{"compound": "KTbS2 (potassium terbium sulfide)", "space_group": "R-3m, no. 166", "method": "hybrid DFT (HSE06)", "remark": "4f levels left out", "theoretical electronic band gap [eV]": 3.23}
{"compound": "Ti3Sn2C2 (titanium tin carbide)", "space_group": "R-3m, no. 166", "method": "DFT (r2SCAN)", "theoretical electronic band gap [eV]": 0.00}